At the DFT-HSE06 level, a C vacancy near the interface of nitrided SiO2 on the polar faces of 4H-SiC (3.2 Å into the 4H-SiC from interface 2, the C face, (000-1), of 4H-SiC against nitrided SiO2, at a site bonded to 4 Si) (remark: one site in one model; the carrier is trapped on other atoms nearby; involves a charge that breaks a bond of the interface's own) shows a net spin moment (charge state +1) of 1 μB, a shortest distance across the vacancy, Si-Si (charge state +1) of 3.10 Å and a largest Hirshfeld spin of one atom, on C (charge state +1) of 0.59 μB.